Task: estimate the r2SCAN+rVV10 result for MoF6 adsorbed on a full inhibitor layer of butanal (bound by butanal → C4H7O* + ½ H2; 5.9 per nm²) on clean molybdenum (110) surface (cell footprint 1.54 nm²) (remark: the adsorbed precursor is ionized, so this holds only at about one per cell).
Answer: shortest distance from the molecule's F to an inhibitor's H 2.20 Å, height of the precursor's Mo above the undisturbed layer's top heavy atom 0.7 Å and net Bader charge of the adsorbed molecule -0.85 e